Calculated properties

We ran DFT (r2SCAN) on an O atom (bonded to 1 In and 2 Ga at 1.82 to 2.14 Å) in a-InGaO (In:Ga = 3:1) (defect-free quenched configuration #5) (remark: such values missed their lab check; a learned potential made the glass) and found that its ¹⁷O quadrupole coupling constant (C_Q) is 5.68 MHz and its asymmetry parameter of the nuclear quadrupole interaction is 0.43.

We ran HSE06 on r²SCAN geometries on an O atom (bonded to 3 Ga at 1.83 to 1.93 Å) in a-InGaO (In:Ga = 1:2) (defect-free quenched configuration #5) (remark: such values missed their lab check; a learned potential made the glass) and found that its ¹⁷O quadrupole coupling constant (C_Q) is 6.51 MHz.

When an O atom (bonded to 3 Ga; 2.95 Å from the defect) at an O vacancy holding two H (charge 0; as two H on metals; the missing O was bonded to 3 Ga; nearest metals Ga at 1.9 Å, Ga at 2.0 Å, Ga at 2.1 Å, Ga at 3.7 Å and Ga at 3.9 Å) in a-InGaO (In:Ga = 1:5) is calculated with LAK on r²SCAN geometries (remark: such values missed their lab check; a learned potential made the glass), the ¹⁷O quadrupole coupling constant (C_Q) is 6.48 MHz.

When an O atom (bonded to 1 In, 1 Ga and 2 Zn; 3.76 Å from the defect) at interstitial H (charge +1; as a hydroxyl; nearest metals Ga at 2.4 Å, Zn at 2.5 Å, Ga at 3.2 Å, Ga at 3.3 Å and In at 3.4 Å) in amorphous InGaZnO4 (cooled at 270 K/ps) is calculated with DFT (r2SCAN) (remark: such values missed their lab check; a learned potential made the glass), the ¹⁷O quadrupole coupling constant (C_Q) is 2.59 MHz and the asymmetry parameter of the nuclear quadrupole interaction is 0.16.